DFT results

transition-state theory on optB88-vdW//r2SCAN+rVV10 gives the reaction Mo(cht)(CO)3 → Mo(cht)(CO)2* + CO* (Mo(cht)(CO)3 = tricarbonyl(cycloheptatriene)molybdenum) at a full inhibitor layer of trimethoxy(propyl)silane (bound by Si(nPr)(OMe)3 → SiC5H13O2* + CH2O* + ½ H2; 2.0 per nm²) on clean W(110) surface (lateral cell area 1.48 nm², under 10 Pa of gas) (remark: not checked against measurements; from a constrained structure, not a true saddle; the inhibitors move aside, over an unknown barrier; with estimated vibrations) an Arrhenius activation energy for reaction from the adsorbed state (250 °C) of 1.21 eV, a decadic logarithm of the rate coefficient in s⁻¹ for reaction out of the adsorbed state at 250 °C of -1.9, a log10(k_rev/s⁻¹) at 250 °C of 1.3 and a log₁₀ of the forward reaction rate per surface site (s⁻¹) at 250 °C, back reaction ignored of -6.5. transition-state theory on ωB97M-V//r2SCAN+rVV10 gives the reaction O-H* + MoO2Cl2 → O-MoO2Cl* + HCl at a full inhibitor layer of CF3COOH (bound by CF3COOH + OH* → C2O2F3* + H2O; 3.4 per nm²) on amorphous SiO2 with 4.1 OH per nm² (1.45 nm² cell, gas at 10 Pa) (remark: not checked against measurements; one patch of a glass that a learned potential made; the slab has a lower form; with estimated vibrations) an Arrhenius activation energy for reaction from the adsorbed state (400 °C) of 1.32 eV, a decadic logarithm of the rate coefficient in s⁻¹ for reaction out of the adsorbed state at 400 °C of 1.7, a log10(k_rev/s⁻¹) at 400 °C of 8.2 and a log10 of the reactive sticking coefficient at 400 °C of -12.2.